DFT results

hybrid DFT (HSE06) predicts that the Ge_{Si}–C_{O} complex in α-quartz SiO2 in P3_221, #154 (charge 0, spin 1, about C1 symmetry, nucleus: O with 1 Si at 1.61 Å and 1 Ge at 1.74 Å, 2.96 Å from the atom with the most spin) has a l = 1 component of the spin population in the atom's PAW sphere of 0.025 electrons. B2GP-PLYP-D3(BJ)//ωB97X-D3(BJ) predicts that gaseous Re(NMe2) (name: (dimethylamido)rhenium) (remark: not checked against measurements; a ground state's spin is unsure) has an adiabatic ionization energy of 6.76 eV. HSE06-D3//r2SCAN+rVV10 predicts that InMe3 adsorbed on Ge(100)-(2×1), with one OH and one H on each dimer, and every OH on the same side of the row (coverage 0.78 per nm², intact) (remark: not checked against measurements; at best metastable, as a reacted form is lower in r2SCAN+rVV10) has an E_slab+ads − E_slab − E_ads,free of -1.07 eV. LAK ΔSCF on r2SCAN geometries predicts that a Zr atom (bonded to 6 O at 2.00 to 2.46 Å and 1 Cl at 2.47 Å; bonded to the added Cl; 3.4 Å into the monoclinic ZrO2(010) from the electrode's outer plane) at Cl on O's site (2.1 Å into the monoclinic ZrO2(010) from the electrode's outer plane) in a stack of monoclinic ZrO2(010) sandwiched between TiN(001) electrodes with an excess of 5.5 O atoms/nm² (remark: atoms' shifts narrowly missed their lab check; one small model of the interface; without the defect, a final state screened by an electron from the metal, up to 1 eV under the poorly screened one; a final state screened by an electron from the metal, up to 1 eV under the poorly screened one) has a Zr 3d chemical shift relative to the same atom in the absence of the defect of -0.07 eV. CCSD(T)//ωB97X-D3(BJ) predicts that the gas-phase DEA reaction SOI2 + e⁻ → SI2 + O⁻ (remark: not checked against measurements) has a thermodynamic threshold energy at 0 K of 2.38 eV. r2SCAN+rVV10 with HSE06 band edges gives Ti on Cd's site in wurtzite CdSe in P63mc (in the growth that favours it most, with chemical potentials relative to the elements of -1.28 eV for Ti and 0 eV for Cd) (remark: not checked against measurements) a formation energy at the VBM for charge state +2 of -1.17 eV, a formation energy at the VBM for charge state +1 of -0.38 eV, a formation energy at the VBM for charge state 0 of 1.13 eV and a formation energy with the Fermi level at midgap of 0.42 eV. RPBE//rev-vdW-DF2 gives scission of surface-bound NH2NH into surface-bound NH2 and NH on Ru(0001) (remark: not checked against measurements) a surface reaction energy ΔE, each adsorbate in its own cell of -1.53 eV. vdW-DF2 predicts that CH2 adsorbed on Ir(111)-(2×2)-O with 0.25 ML O in fcc hollows (coverage 0.98 per nm², intact) (remark: not checked against measurements; partly dissociated, with a bond stretched by over 18%; at best metastable, as a reacted form is lower in r2SCAN+rVV10) has an E_slab+ads − E_slab − E_ads,free of -3.57 eV. r2SCAN+rVV10 predicts that Ti adatom on free-standing single-layer 1H-MoS2 under 4% biaxial tensile strain, with one S vacancy in the top face and one in the bottom face as close as possible (remark: this method missed its lab check) has an adsorption energy at the most stable site, relative to the isolated atom (positive = bound) of 5.43 eV, a transition-state energy for penetration relative to the free atom of -3.49 eV, a most favorable site energy measured from bulk titanium of -0.55 eV, a transition-state energy of through-layer migration, bulk titanium as reference of 1.38 eV, an energy of the most strongly bound site measured from the adatom state on the pristine sheet of -2.48 eV and an energy of the penetration transition state referenced to the adatom on the pristine sheet of -0.54 eV. optB88-vdW//r2SCAN+rVV10 predicts that the reaction Cl* + PH3 → PH2* + HCl on Si(100)-(2×1), with one Cl on each dimer atom (1.18 nm² cell) (remark: not checked against measurements; the gaseous product is hardly bound there) has a reaction energy before product desorption, relative to the separated reactants of 0.71 eV. ωB97M-V/SMD//B3LYP-D4 gives the aqueous cleavage of the Ti-N bond of Ti(OOH)(OH)2-NHTi(OH)3 (a cluster model of titanium nitride in peroxide) by H2O2 (keeping its O-O bond) (3 further explicit waters, etchant at 1 mol/L, a path on which the metal first binds the new group) (remark: this method missed its lab check; the change with temperature is unreliable; the metal has fewer neighbors than in many solids, so may react far more easily than its film; the metal may hold too few waters; ωB97M-V's barriers on metals are below measured ones; forms with a further bridge, which can be much lower, were left out) a Gibbs free energy of activation ΔG‡ at 80 °C for the greatest climb from the reactants or any previously reached minimum of 64.7 kJ/mol and a base-10 logarithm of the per-bond Eyring rate in s⁻¹ at 80 °C and an etchant concentration of 1 mol L⁻¹ of 3.3. DFT (r2SCAN) predicts that bulk InAs (F-43m) in which 3.12% of the arsenic sites are occupied by sulfur (impurity density 5.6×10²⁰ cm⁻³) (periodic array of neutral dopants, at the undoped r2SCAN+rVV10 lattice, no spin-orbit coupling) (remark: not checked against measurements; the sampled k-points may miss some valleys) has a Fermi energy E_F above the conduction-band minimum (CBM) of 1.332 eV. harmonic transition-state theory on r2SCAN+rVV10//rev-vdW-DF2 predicts that *CH3C(O)2CHC(C)O → *CH3C(O)2CC(C)O + *H over Mo(110) (remark: the same calculation in rev-vdW-DF2 missed its lab check on barriers) has a log₁₀ of the forward rate constant k_f (s⁻¹) at 200 °C of 0.4, a log₁₀ of the forward rate constant k_f (s⁻¹) at 300 °C of 2.6, a log₁₀ of the forward rate constant k_f (s⁻¹) at 400 °C of 4.2 and a log10 of the reverse rate coefficient in s⁻¹ per surface site at 300 °C, for unit coverages of the reacting species of 3.2. transition-state theory on rev-vdW-DF2//r2SCAN+rVV10 predicts that the reaction [C4H4N]* + HfCp(NMe2)3 → NMe2* + [C4H4N]Hf(C5H5)(NMe2)2 (HfCp(NMe2)3 = (cyclopentadienyl)tris(dimethylamido)hafnium) at a full inhibitor layer of pyrrole (bound by pyrrole + OH* → C4H4N* + H2O; 3.3 per nm²), less one molecule per cell, on amorphous HfO2 with 6.7 OH per nm² (1.19 nm² cell, gas at 10 Pa) (remark: not checked against measurements; from a constrained structure, not a true saddle; one patch of a glass that a learned potential made; with estimated vibrations) has an Arrhenius activation energy of the surface reaction starting from the adsorbed state at 250 °C of 1.25 eV, a log10(k/s⁻¹) from the adsorbed state at 250 °C of -1.7, a log10 of the rate constant of the reverse reaction in s⁻¹ at 250 °C of 1.6 and a log10 of the fraction of impinging molecules that react at 250 °C of -10.0. PBEsol on r2SCAN geometries predicts that the model's 3 Hf atoms bonded to six O in the orthorhombic Hf0.5Zr0.5O2 in a stack of metal–insulator–metal stack of o-Hf0.5Zr0.5O2 and two W(001) contacts, enriched in oxygen by 6.0 atoms per nm² (remark: atoms' shifts narrowly missed their lab check; one small model of the interface; the stack has a lower, rebuilt form; the shift's zero is unsure by a few tenths of an eV; the frozen core made Hf's shifts 21% too large in test molecules) has a mean initial-state Hf 4f binding-energy shift (relative to the mean line 3 to 5.5 Å from the metal in the orthorhombic Hf0.5Zr0.5O2) of -0.02 eV, a lowest initial-state Hf 4f binding-energy shift (relative to the mean line 3 to 5.5 Å from the metal in the orthorhombic Hf0.5Zr0.5O2) of -0.25 eV and a highest initial-state Hf 4f binding-energy shift (relative to the mean line 3 to 5.5 Å from the metal in the orthorhombic Hf0.5Zr0.5O2) of 0.19 eV. LAK on r2SCAN geometries gives an O atom (neighbours Zn at 2.01 Å (which has 4 O), In at 2.12 Å (3 O), In at 2.16 Å (5 O), In at 2.34 Å (6 O); 2.65 Å from the defect) at an O vacancy holding two H (charge 0; as two H on metals; the missing O was bonded to 3 In and 1 Ga; nearest metals Ga at 1.9 Å, In at 2.3 Å, In at 2.3 Å, In at 2.4 Å and In at 3.5 Å) in amorphous indium gallium zinc oxide with an atomic ratio of In:Ga:Zn = 5:1:3 (remark: such values missed their lab check; a learned potential made the glass) a NQCC C_Q for ¹⁷O of 3.16 MHz and an asymmetry parameter of the nuclear quadrupole interaction of 0.02. HSE06 on r2SCAN geometries gives an O atom (bonded to 3 Ga; 2.15 Å from the defect) at an O vacancy (charge 0; the missing O was bonded to 3 Ga; nearest metals Ga at 1.3 Å, Ga at 1.7 Å, Ga at 2.4 Å, Ga at 3.3 Å and Ga at 3.7 Å) in Ga2O3 in the amorphous state (remark: such values missed their lab check; a learned potential made the glass) a NQCC C_Q for ¹⁷O of 6.30 MHz. r2SCAN+rVV10 predicts that Ti-doped monoclinic ZrO2 (P21/c) with 6.25% of cation sites substituted (clamped to the polar phase's (111) plane at +3% biaxial strain, in its own lowest orientation, one quasi-random Zr30Ti2O64 cell) has a cell volume per cation of 34.06 Å^3 and an average in-plane normal stress, (σ_1 + σ_2)/2, tension positive of 1.0 GPa. DFT (r2SCAN) gives an added La atom in a-SiN:H (H content 20 at.%) (mean over cells' lowest sites) (remark: not checked against measurements; the glass is a bond-switching model; the guest binds to a flaw of the glass in some cells) an E(+/3+) - E_VBM of 0.75 eV. scalar-relativistic r2SCAN gives an isolated Sn⁰–Sn⁰ atom pair (lowest electronic state found, classical scattering by the repulsive part of the potential, Sn striking Sn at rest, by laboratory energy) (remark: not checked against measurements) a nuclear stopping cross section at 200 eV of 543 eV Å², a nuclear stopping cross section at 600 eV of 1080 eV Å², a nuclear stopping cross section at 2000 eV of 2050 eV Å² and a nuclear stopping cross section at 6000 eV of 3330 eV Å². RPBE//rev-vdW-DF2 predicts that the reaction SiHI* → SiH* + I* on Si/Ti-terminated C54-TiSi2(131) (axes a < b < c) has a barrier height from the adsorbed reactant to the transition state of 0.02 eV. PBEsol on HSE06 geometries predicts that the H_{i}–V_{Ga} complex in ZnGaInO4 in P2/m, #10 (Ga and Zn ordered in rows, charge -1, spin 1/2, about C1 symmetry, nucleus: Ga with 5 O at 1.86 to 2.18 Å, 1.89 Å from the atom with the most spin) (remark: this charge is never the stable one; the isotropic part lacks core polarization) has a gallium-69 contact hyperfine constant of -68.1 MHz and a ⁶⁹Ga anisotropic hyperfine parameter b (A∥ = a + 2b) of -0.46 MHz. harmonic transition-state theory on RPBE//rev-vdW-DF2 gives the reaction SiI4* → SiI3* + I* on Si-terminated TiSi(210) (axes b < c < a) (remark: it probably has a faster way to split) a log10 of the reactive sticking probability at 300 °C of 0.0. r2SCAN+rVV10 gives the etch reaction MnCl2(s) + 2 NH3(g) → MnCl2(NH3)2(g) of periodic bulk crystal of MnCl2 in R-3m a total reaction energy per atom removed of 0.26 eV. RPBE//rev-vdW-DF2 predicts that the CH2C/Rh(111) adsorption system (remark: the same calculation in rev-vdW-DF2 missed its lab check) has a formation energy ΔE_f with respect to gaseous CH4 and H2 of 2.34 eV. PBEsol on rescaled r2SCAN geometries (VASP) gives tungsten on a scandium site at a coherent twin boundary (CTB) on (111) in ScAl3 in Pm-3m, #221 (a mirror twin) (remark: not checked against measurements; the reference site may not be converged) an E_seg at the site nearest the fault plane, negative for binding of 0.040 eV and a segregation energy at the lowest-energy site near the fault (negative = bound) of -0.104 eV. DFT (r2SCAN) predicts that one absorbed water molecule (undissociated or split into a hydroxyl pair) in an amorphous oxide with cation ratio In:Ga:Zn = 1:1:4 (at a site beside a void where it rests at charge 0 as two hydroxyls, with O bonded to Zn at 2.06 Å, Zn at 2.07 Å, Zn at 2.14 Å, and O bonded to Ga at 2.02 Å, Zn at 2.03 Å, Zn at 2.24 Å, Fermi level at the conduction band minimum, against water vapour) (remark: a learned potential made the glass; not checked against measurements, and a related check on crystals missed; without dispersion; one site in one model) has an E_f (q = 0) of -1.19 eV. r2SCAN+rVV10 gives the reaction N-H* + MoCl5 → N-MoCl4* + HCl at a full inhibitor layer of HCOOH (bound by HCOOH + NH2* → CHO2* + NH3; 4.3 per nm²), less one molecule per cell, on amorphous Si3N4 with 4.3 NH2 and 4.3 NH per nm² (1.16 nm² cell) (remark: one patch of a glass that a learned potential made; the slab has a lower form) a TS bond length of the reacting Mo–N pair of 2.03 angstrom, a TS bond length of the reacting N–H pair of 1.46 angstrom, a TS bond length of the reacting Mo–Cl pair of 2.87 angstrom and a TS bond length of the reacting H–Cl pair of 1.48 angstrom. CCSD(T)//ωB97X-D3(BJ) gives SbO(OH)2(g) dissociating to SbO(OH)(g) and OH(g) (remark: not checked against measurements) an energy required to break the bond at T = 0 K of 1.77 eV. r2SCAN+rVV10 gives antipolar orthorhombic (Pbca) ZrO2 with Ce on 6.25% of the cation sites (clamped to the polar phase's (001) plane at +1% biaxial strain, in its own lowest orientation, one quasi-random Zr30Ce2O64 cell) a cell volume per cation of 34.46 Å^3 and an average in-plane normal stress, (σ_1 + σ_2)/2, tension positive of 3.5 GPa. ωB97X-D3(BJ) gives the vapor-phase oxidative addition (OA) step Mo(CO)5 + CH3OH → MoH(CH3O)(CO)5 a reaction entropy change ΔS at 298 K and a pressure of 1 bar of -148.2 J/(mol K) and a ZPE contribution to the enthalpy of reaction of -7.6 kJ/mol. rev-vdW-DF2 gives cyclo-C(CH3)CH2CH2CHCH_ads at the Pt(111) surface a q_Bader(ads) of 0.14 e, a work function shift on adsorption at 1 adsorbate per 1.29 nm² of -0.94 eV and a highest adsorbate normal-mode frequency (harmonic approximation) of 2999 cm^-1.